compound & space group & case & functional & remark & result & experiment \\
\hline
Cr$_{3}$N$_{2}$ & R-3c & - & DFT (r2SCAN) & - & magnetic moment 0.42 Bohr magnetons per atom & - \\
(010)-oriented CoGaAl$_{2}$ surface & Cmcm & terminated by Ga over 2 Al & DFT (r2SCAN) & - & work function φ 4.55 eV & - \\
RhBi2 & P21/c & - & DFT (r2SCAN) & - & bandgap calculated with spin–orbit coupling (SOC) 0.00 eV & RhBi2 (phase not stated): band gap 0 eV (a metal, no gap) \\
aphthitalite (tripotassium sodium disulfate) & - & (10-10)-oriented surface, terminated by a half layer of KNa over 2 O, from the bulk band edges & hybrid DFT (HSE06) & - & conduction band minimum below the vacuum level -1.26 eV & - \\
ferroelectric orthorhombic hafnium oxide & - & Si$_{Hf}$-Ti$_{Hf}$ & hybrid DFT (HSE06) & Si_Hf–Ti_Hf(-4) may not be converged & ε(-4/-3) − E$_{v}$ 5.52 eV; E$_{c}$ − ε(-4/-3) 0.56 eV & - \\
(10-1)-oriented Cd$_{5}$ZnO$_{6}$ surface & C2/m & terminated by O over Cd$_{5}$ZnO$_{4}$ & DFT (r2SCAN) & - & specific surface energy 0.74 J/m2 & - \\
Y$_{4}$Ga$_{2}$O$_{9}$ & P2$_{1}$/c & point defect Y$_{Ga}$, on the 4e position, fractional coordinates 0.09, 0.67, 0.39 & r2SCAN with HSE06 band edges & - & ε(0/+1) − E$_{v}$ 1.22 eV; E$_{c}$ − ε(0/+1) 4.12 eV; ε(-2/0) − E$_{v}$ 4.44 eV; E$_{c}$ − ε(-2/0) 0.90 eV & - \\
(100)-oriented LaNiSb surface & F-43m & terminated by a half layer of Ni over LaSb & DFT (r2SCAN) & - & out-of-plane displacement of outer nickel atoms (positive away from the slab centre) -0.85 Å & - \\
half-Heusler ScNiSb & F-43m & Sb vacancy & r2SCAN with HSE06 band edges & - & unpaired electron count at charge +1 0.00; unpaired electron count at charge 0 1 & - \\
SrCuAs & P6$_{3}$/mmc & point defect Cu$_{i}$ & r2SCAN with HSE06 band edges & - & ε(-1/+1) − E$_{v}$ 0.26 eV; E$_{c}$ − ε(-1/+1) 0.27 eV & - \\
TiIrSi & Pnma & (100) surface, ending in Ti over Ir & DFT (r2SCAN) & - & work function φ 3.14 eV & - \\
CuAu-I ordered InGaAs$_{2}$ & - & C$_{As}$-Si$_{Ga}$, atomically ordered alloy & hybrid DFT (HSE06) & C_As–Si_Ga(0) can rearrange into a lower defect & E$_{b}$ (isolated defects minus complex) for C$_{As}$ (q = -1) + Si$_{Ga}$ (q = +1) ⇌ (C$_{As}$-Si$_{Ga}$) (q = 0) 0.51 eV & - \\